Calculated properties

| Compound | Symmetry | Case | Theory | Remark | Result |
|---|---|---|---|---|---|
| amorphous indium gallium zinc oxide with an atomic ratio of In:Ga:Zn = 4:1:1 | - | O atom (bonded to 4 In at 2.14 to 2.25 Å), pristine, quenched model 6 | r2SCAN with semicore states | such values missed their lab check; a learned potential made the glass | oxygen-17 quadrupolar coupling C_Q 1.72 MHz |
| amorphous InGaO_x (In/Ga = 1/2) | - | O atom (of those within 4 Å) whose 1s level changes most at an O vacancy (charge +2) | r2SCAN with a full core hole | such values missed their lab check; a learned potential made the glass; some sites include a lasting rearrangement of the glass | ⟨E$_{onset}$⟩ of O K-edge XAS over the 6 sites bound to 2 In and 2 Ga (σ = 0.25 Mb, 1 eV smearing, energy scale set by the measured ZnO peak) 532.30 eV; ⟨E$_{onset}$⟩ of O K-edge XAS over the 16 sites bound to 1 In and 2 Ga (σ = 0.25 Mb, 1 eV smearing, energy scale set by the measured ZnO peak) 532.28 eV; normalized first moment of the O K-edge absorption spectrum over 528–548 eV (1 eV broadening, calibrated to the measured ZnO peak, 37-site average) 538.63 eV; min E$_{centroid}$ across 37 sites for O K-edge XAS (528–548 eV, 1 eV broadening, calibrated on the measured ZnO peak) 538.05 eV; centroid energy E$_{c}$ of the O K-edge X-ray absorption spectrum (integration window 528–548 eV, 1 eV broadening, measured ZnO peak as energy calibrant, largest value for 37 sites) 539.17 eV; 1σ spread of the O K-edge absorption centroid over 37 sites 0.28 eV |
| amorphous InZnO_x (In/Zn = 1/1) | - | O atom (bonded to 4 In; 3.30 Å from the defect) at an O vacancy (charge 0; the missing O was bonded to 3 In and 1 Zn; nearest metals Zn at 1.6 Å, In at 2.0 Å, In at 2.0 Å, In at 2.9 Å and In at 3.1 Å) | LAK on r2SCAN geometries | such values missed their lab check; a learned potential made the glass | oxygen-17 quadrupolar coupling C_Q -3.07 MHz |
| alpha-Al2O3 | R-3c | Zr on Al's site next to interstitial H, charge +1, spin 1/2, about C1 symmetry, nucleus: O with 4 Al at 1.88 to 2.00 Å and 1 H at 2.12 Å, 2.12 Å from the atom with the most spin | DD-PBE0 on HSE06 geometries | this charge is never the stable one | ¹⁷O isotropic hyperfine coupling constant -18.9 MHz; anisotropic ¹⁷O hyperfine coupling constant b (A∥ = a + 2b) -6.14 MHz; ¹⁷O nuclear quadrupole coupling e²Qq/h 2.24 MHz; net spin within the atom's Voronoi cell 0.032 electrons |
| amorphous InZnO_x (In/Zn = 2/1) | - | O atom (bonded to 2 In and 2 Zn at 1.95 to 2.51 Å), pristine, quenched model 7 | LAK on r2SCAN geometries | such values missed their lab check; a learned potential made the glass | oxygen-17 quadrupolar coupling C_Q 2.27 MHz |
| single C atom adsorbed on monolayer WS$_{2}$ | - | - | r2SCAN+rVV10 | - | shortest interatomic distance to S at the top of the lowest hopping barrier 1.68 Å; perpendicular height at the transition state for the most favourable hop, referenced to the clean surface's highest atom 1.22 Å; Bader charge at the transition state for the most favourable hop -0.27 e; absolute Hirshfeld spin moment of the adatom at the saddle point of the easiest hop 0.07 μ_B |
| gaseous Hf(EtCp) | - | name: (ethylcyclopentadienyl)hafnium | G0W0@ωB97X-D3(BJ)//ωB97X-D3(BJ) | not checked against measurements | negative of the energy of occupied level 7 relative to vacuum, counted from the highest, degenerate levels grouped 12.8 eV; negative of the energy of occupied level 8 relative to vacuum, counted from the highest, degenerate levels grouped 13.4 eV; negative of the energy of occupied level 9 relative to vacuum, counted from the highest, degenerate levels grouped 13.8 eV; negative of the energy of occupied level 10 relative to vacuum, counted from the highest, degenerate levels grouped 13.8 eV; negative of the energy of occupied level 11 relative to vacuum, counted from the highest, degenerate levels grouped 14.8 eV; negative of the energy of occupied level 12 relative to vacuum, counted from the highest, degenerate levels grouped 15.7 eV |
| gaseous Ni(allyl) | - | name: (allyl)nickel | G0W0@ωB97X-D3(BJ)//ωB97X-D3(BJ) | not checked against measurements | negative of the energy of occupied level 7 relative to vacuum, counted from the highest, degenerate levels grouped 9.0 eV; negative of the energy of occupied level 8 relative to vacuum, counted from the highest, degenerate levels grouped 10.1 eV; negative of the energy of occupied level 9 relative to vacuum, counted from the highest, degenerate levels grouped 11.3 eV; negative of the energy of occupied level 10 relative to vacuum, counted from the highest, degenerate levels grouped 12.9 eV; negative of the energy of occupied level 11 relative to vacuum, counted from the highest, degenerate levels grouped 12.9 eV; negative of the energy of occupied level 12 relative to vacuum, counted from the highest, degenerate levels grouped 13.0 eV |
| the sublimation 1/2 Mo2Cl10(s) → MoCl5(g) | - | molecular crystal, space group P21/c, 4 formula units per primitive cell | rev-vdW-DF2 | this method missed its lab check on differences between like compounds; the crystal's electronic state is unsure | zero-point energy change on sublimation -2.2 kJ/mol |
| interstitial N at the Σ3 (112)[1-10] symmetric tilt grain boundary in L12 Al3Sc | - | solute coverage of one atom per 1.64 nm² | GGA-PBEsol | not checked against measurements; on the faces it's nearly two separate defects; may depend strongly on the coverage; the cut leaves faces that lie above the crystal's plain ones | change in Griffith work of interfacial separation per solute atom (Rice-Wang, negative if embrittling), solute at the energetically preferred site on either fracture surface -0.24 eV |
| reaction dmap* + H$_{2}$O$_{2}$* → Hdmap* + OOH* on Ni(111) | - | Hdmap: 1-dimethylamino-2-propanol, dmap: 1-dimethylamino-2-propoxide | RPBE//rev-vdW-DF2 | close to its periodic image, so may depend on the cell's size; no saddle was found on the path; a reactant or product has no intact minimum; further bonds break past the saddle | E$_{max}$(proposed path) − ΣE(separately adsorbed reactants) 0.39 eV |
| rutile SnO2 | P42/mnm | In on Sn's site next to In on Sn's site, charge -1, spin 1/2, about Cs symmetry, nucleus: In with 6 O at 2.09 to 2.25 Å, part of the defect, 2.25 Å from the atom with the most spin | DD-PBE0 on HSE06 geometries | - | quadrupolar coupling constant C$_{Q}$ of ¹¹⁵In 146 MHz; net spin within the atom's Voronoi cell -0.004 electrons |
| the gas-phase ligand exchange TaH3(CH3O)2 + SiH4 → TaH4(CH3O) + SiH3OCH3 | - | - | transition-state theory with Eckart tunneling on PBE0-D3(BJ)//ωB97X-D3(BJ) | not checked against measurements; in ωB97M-V at 300 °C it's limited by the products' separation, so only an upper bound | log10 of the high-pressure-limit rate constant (cm³ molecule⁻¹ s⁻¹) at 100 °C -25.8; log10 of the high-pressure-limit rate constant (cm³ molecule⁻¹ s⁻¹) at 200 °C -21.9; log10 of the high-pressure-limit rate constant (cm³ molecule⁻¹ s⁻¹) at 300 °C -19.4; log10 of the high-pressure-limit rate constant (cm³ molecule⁻¹ s⁻¹) at 400 °C -17.9 |
| homogeneous gas-phase protolytic reaction between WBr5 and HCOOH producing W(HCOO)Br4 and HBr | - | - | ωB97X-D3(BJ) | - | entropy of the doublet transition state relative to the separated reactants at 298 K and 1 bar -161.7 J/(mol K); ΔE$_{ZPE}$ (doublet TS minus separated reactants) -9.6 kJ/mol |
| bimolecular gas-phase abstraction step H + Al(C$_{2}$H$_{5}$)$_{3}$ → Al(C$_{2}$H$_{4}$)(C$_{2}$H$_{5}$)$_{2}$ + H$_{2}$ | - | - | ωB97X-D3(BJ) | - | 298 K reaction entropy at 1 bar 11.0 J/(mol K); vibrational zero-point term in Δ$_{r}$H -5.5 kJ/mol |
| the gas-phase abstraction Nb(CH3)3Cl2 + OH → Nb(CH2)(CH3)2Cl2 + H2O | - | - | transition-state theory with Eckart tunneling on PW6B95-D3(BJ)//ωB97X-D3(BJ) | not checked against measurements | log10 of the high-pressure-limit rate constant (cm³ molecule⁻¹ s⁻¹) at 100 °C -10.8; log10 of the high-pressure-limit rate constant (cm³ molecule⁻¹ s⁻¹) at 200 °C -11.1; log10 of the high-pressure-limit rate constant (cm³ molecule⁻¹ s⁻¹) at 300 °C -11.2; log10 of the high-pressure-limit rate constant (cm³ molecule⁻¹ s⁻¹) at 400 °C -11.3 |
| zinc-blende gallium arsenide | - | Si$_{\mathrm{Ga}}$–V$_{\mathrm{Ga}}$ center, charge-state-specific ground-state geometry | HSE | it may have changed its form | E$_{f}$(ε) − E$_{f}$(0) for charge state q = -1 with E$_{F}$ at the VBM, biaxial strain ε = -2% in the (001) plane, most favorable orientation -390 meV |
| hydroxylated α-cristobalite SiO$_{2}$(101) (4.9 OH/nm², single silanols) | - | etch step (*NH)2(*O)SiF + H(g) → (*NH)2SiHF + *O• (H• breaking the Si-O back bond, from the Si side; NH in place of two of the site's O neighbours), 1.63 nm² surface cell | HSE06-D3(BJ)//r2SCAN+rVV10 with a ωB97M-V cluster correction | r2SCAN+rVV10 missed its lab check on barriers; a lower path may exist; semilocal DFT tends to lower or remove radicals' barriers; the saddle may be that of another motion | E$_{a}$ (from the adsorbed state) 2.23 eV; relative TS energy (separated reactants = 0) 2.22 eV; reverse barrier (from the adsorbed state) 1.49 eV; overall activation barrier ΔE‡ (largest uphill difference between any state and a subsequent one) 2.23 eV |
| Ta2AlC | P63/mmc | Pd on C's site | optB86b-vdW on r2SCAN geometries | not checked against measurements | Pd impurity formation energy, referenced to bulk Pd and diamond 6.95 eV |
| hybrid organosilica glass (SiCOH) with CH$_{2}$ substituted for one in four bridging oxygens (simulation cell Si$_{32}$C$_{16}$O$_{48}$H$_{32}$) | - | reaction Si-C + CH3OH → Si-OCH3 + H-C of one molecule with one Si-C bond, at one 1.86 Å Si–C linkage selected for a low-energy saddle point, target Si bonded to 3 O and 1 C, leaving C to 2 H and 2 Si, with Si–C–X angles of 110°, 110° and 112° | rev-vdW-DF2 on r2SCAN+rVV10 geometries | barely checked against measurements; the glass is a bond-switching model; probably about 0.2 eV too low, to judge by coupled cluster on molecules | energy of the transition state with respect to the separated reactants (free molecule and glass) 1.28 eV; activation barrier ΔE‡ referenced to the molecule's most stable precursor state at the bond 1.68 eV |
| wurtzite aluminum nitride | - | Ti$_{\mathrm{Al}}$–Zr$_{\mathrm{Al}}$ center, charge 0, spin 1, about Cs symmetry, nucleus: Zr with 5 N at 2.03 to 2.70 Å, part of the defect, 2.81 Å from the atom with the most spin | HSE | hardly checked against measurements for such a metal; the ground state is unsure; much of the isotropic part may be the PAW potential's error; the isotropic part is numerically unsure by about 3 MHz; the orbital term is left out, and may be large; the isotropic part lacks core polarization | zirconium-91 principal hyperfine coupling (smallest in magnitude) 2.10 MHz; zirconium-91 principal hyperfine coupling (intermediate in magnitude) 16.4 MHz; ⁹¹Zr hyperfine interaction tensor eigenvalue of greatest magnitude 16.8 MHz |
| Ge–Si oxidation reaction between HO$_{2}$⁻ and the Ge(OH)$_{3}$–SiH$_{3}$ molecular cluster model of SiGe in aqueous solution | - | reactants plus 3 explicit H2O, etchant conc. 1 M, multistep oxidative route | LC-ωPBE-D3(BJ)/SMD//B3LYP-D4 | this method missed its lab check; the change with temperature is unreliable; ωB97M-V's barriers for Ge and SiGe are far above those from measured etch rates | log10 of the Eyring rate constant per bond (s⁻¹) at 80 °C and 1 M etchant 0.8 |
| C-type scandium oxide | - | H$_{\mathrm{i}}$, charge -1, C3 symmetry, local vibrational mode: the 2nd highest of 2 | r²SCAN | - | fraction of the mode's kinetic energy localized on the defect's H atom 0.88; angular deviation from ⟨111⟩ of the motion of the hydrogen atom in the defect 0 deg |
| initially bare Cu(100), after adsorbing 23.7 F per nm² | - | 1.01 nm² cell | rev-vdW-DF2//r2SCAN+rVV10 | a rebuilt layer, which a real surface needn't reach; r2SCAN+rVV10 missed its lab check on level shifts | work function 6.81 eV; work function change relative to the unmodified surface 2.05 eV |